Calculated properties

trirutile Ta2VO6, W_Ta, 1 in 8 | r2SCAN+rVV10 (remark: not the ground state) | net magnetic moment of the simulation cell (spin only): 13 μ_B | maximum atom-resolved spin moment: 2.163 μ_B
Sn2Ge9Si (No. 156), Ga_Ge (site 7 of 9), 1 in 36 | r2SCAN+rVV10 (remark: doubtful) | net magnetic moment of the simulation cell (spin only): 0.000 μ_B | maximum atom-resolved spin moment: 0.000 μ_B
KH3Cu2S2O10 (No. 12), Li_Cu, 1 in 4 | PBEsol | net magnetic moment of the simulation cell (spin only): 2 μ_B | maximum atom-resolved spin moment: 0.483 μ_B
Mo2S2SeTe (No. 187), neutral V_Se, 36-atom cell | optB88-vdW | net magnetic moment of the simulation cell (spin only): 0.095 μ_B | maximum atom-resolved spin moment: 0.026 μ_B
NiBiF5 (No. 15), O_F (site 1 of 3), 1 in 20 | r2SCAN+rVV10 (remark: not the ground state) | net magnetic moment of the simulation cell (spin only): 9 μ_B | maximum atom-resolved spin moment: 1.911 μ_B
In3Al2N5 (R-3m), neutral In vacancy (site 1 of 2), 40-atom cell | LDA (remark: doubtful) | net magnetic moment of the simulation cell (spin only): 0.399 μ_B | maximum atom-resolved spin moment: 0.038 μ_B
hexagonal Ga2S3, Mn_Ga (site 1 of 2), 1 in 12 | PBEsol | net magnetic moment of the simulation cell (spin only): 4 μ_B | maximum atom-resolved spin moment: 3.481 μ_B
stannite-type Cu2ZnGeTe4, Nb_Ge, 1 in 5 | r2SCAN+rVV10 | net magnetic moment of the simulation cell (spin only): 1 μ_B | maximum atom-resolved spin moment: 0.850 μ_B
CsNa2H2F (No. 71), neutral V_H, 30-atom cell | r2SCAN+D4 | net magnetic moment of the simulation cell (spin only): 1 μ_B | maximum atom-resolved spin moment: 0.020 μ_B
NiGaAlO4 (Imma), neutral Ga-on-Ni antisite, 28-atom cell | r2SCAN (remark: not the ground state; doubtful: the moment doesn't fit the electron count, so bands are partly filled on this k-mesh) | net magnetic moment of the simulation cell (spin only): 5.294 μ_B | maximum atom-resolved spin moment: 1.564 μ_B
CsCO3 (No. 167), neutral V_C, 40-atom cell | B3LYP (remark: doubtful) | net magnetic moment of the simulation cell (spin only): 6 μ_B
epsilon-InSe (No. 187), Zr_In (site 1 of 2), 1 in 16 | HISS (remark: doubtful) | net magnetic moment of the simulation cell (spin only): 1 μ_B
rhombohedral LaAlO3 (R-3c), Hg substituting for Al, 1 in 14 | LDA | net magnetic moment of the simulation cell (spin only): 0.999 μ_B | maximum atom-resolved spin moment: 0.231 μ_B
YScN2 (No. 47), neutral V_Y (site 1 of 2), 24-atom cell | PBEsol (remark: doubtful: the moment doesn't fit the electron count, so bands are partly filled on this k-mesh) | net magnetic moment of the simulation cell (spin only): 0.514 μ_B | maximum atom-resolved spin moment: 0.105 μ_B
CaInCl3 (No. 63), neutral H_i, 30-atom cell | LDA | net magnetic moment of the simulation cell (spin only): 0.999 μ_B | maximum atom-resolved spin moment: 0.315 μ_B
CsKCd2Sb2 (No. 164), In_Cd, 1 in 8 | mBEEF (remark: doubtful: the moment doesn't fit the electron count, so bands are partly filled on this k-mesh) | net magnetic moment of the simulation cell (spin only): 0.555 μ_B | maximum atom-resolved spin moment: 0.101 μ_B
Ga7AlAs8 (Cm), neutral As vacancy (site 8 of 8), 48-atom cell | HSE06 (remark: doubtful) | net magnetic moment of the simulation cell (spin only): 0.500 μ_B | maximum atom-resolved spin moment: 0.072 μ_B
InSbO3 (No. 160), Pb_Sb, 1 in 7 | r2SCAN+rVV10 | net magnetic moment of the simulation cell (spin only): 1 μ_B | maximum atom-resolved spin moment: 0.136 μ_B
BaMg2S3 (No. 71), neutral V_Ba, 30-atom cell | PBEsol (remark: doubtful: the moment doesn't fit the electron count, so bands are partly filled on this k-mesh) | net magnetic moment of the simulation cell (spin only): 0.898 μ_B | maximum atom-resolved spin moment: 0.070 μ_B
B3 ZnO, Ag_Zn, 1 in 16 | r2SCAN+rVV10 | net magnetic moment of the simulation cell (spin only): 1 μ_B | maximum atom-resolved spin moment: 0.238 μ_B
ZrGe4SiN8 (No. 160), neutral V_N (next to 3 Ge and 1 Si), 28-atom cell | BEEF-vdW (remark: doubtful) | net magnetic moment of the simulation cell (spin only): 0.386 μ_B | maximum atom-resolved spin moment: 0.045 μ_B
Ga5Al3As7Sb (No. 6), neutral V_As (site 4 of 7), 32-atom cell | AK13 (remark: doubtful: the moment doesn't fit the electron count, so bands are partly filled on this k-mesh) | net magnetic moment of the simulation cell (spin only): 0.889 μ_B | maximum atom-resolved spin moment: 0.162 μ_B
L10 NiFe, Nb_Ni, 1 in 16 | PBEsol (remark: doubtful) | net magnetic moment of the simulation cell (spin only): 47.58 μ_B
Ni2SiO4 (Fd-3m), C substituting for O, 3.12% C | LDA (remark: doubtful: the moment doesn't fit the electron count, so bands are partly filled on this k-mesh) | net magnetic moment of the simulation cell (spin only): 28.47 μ_B | maximum atom-resolved spin moment: 1.536 μ_B
CaAl2O4 (No. 11), Ag_Ca, 1 in 4 | r2SCAN+D3(BJ) | net magnetic moment of the simulation cell (spin only): 1 μ_B | maximum atom-resolved spin moment: 0.449 μ_B
La2NiTiO6 (No. 148), neutral Li_i, 30-atom cell | r2SCAN (remark: not the ground state) | net magnetic moment of the simulation cell (spin only): 5 μ_B | maximum atom-resolved spin moment: 1.605 μ_B
Mn2ZnO6 (No. 162), neutral Cu_i, 27-atom cell | HSE06 (remark: doubtful) | net magnetic moment of the simulation cell (spin only): 13 μ_B | maximum atom-resolved spin moment: 2.933 μ_B
Cu2B2S3Se (No. 5), P_S (site 2 of 2), 1 in 12 | r2SCAN+rVV10 | net magnetic moment of the simulation cell (spin only): 0.943 μ_B | maximum atom-resolved spin moment: 0.151 μ_B
InGa4Al3N8 (No. 156), neutral V_Al (site 1 of 3), 48-atom cell | PBEsol+SOC (remark: doubtful: the moment doesn't fit the electron count, so bands are partly filled on this k-mesh) | net magnetic moment of the simulation cell (spin only): 2.891 μ_B | maximum atom-resolved spin moment: 0.441 μ_B | maximum absolute m_orb over all atomic sites: 0.002 μ_B
Sc4N2Se3 (C2/m), Ge substituting for N, 1 in 6 | PBEsol | net magnetic moment of the simulation cell (spin only): 1 μ_B | maximum atom-resolved spin moment: 0.254 μ_B
Ga7P2As3Sb2 (No. 1), Cd_Ga (site 7 of 7), 1 in 14 | LDA (remark: doubtful) | net magnetic moment of the simulation cell (spin only): 0.069 μ_B | maximum atom-resolved spin moment: 0.011 μ_B
GaAl2P2As (No. 8), neutral V_P (next to 2 Al and 2 Ga), 36-atom cell | r2SCAN (remark: doubtful) | net magnetic moment of the simulation cell (spin only): 0.333 μ_B | maximum atom-resolved spin moment: 0.046 μ_B